First-principles data

- InGaBi2 intermetallic (I-42d, #122): DFT (LDA) formation energy 0.01 eV per atom